Benchmark for UPd2Sn (Pnma)

### Band gap
| source | value | notes |
|---|---|---|
| DFT (r2SCAN) | 0.00 eV | calculated |
| experiment | 0 eV | YPd2Si type, a metal, no gap |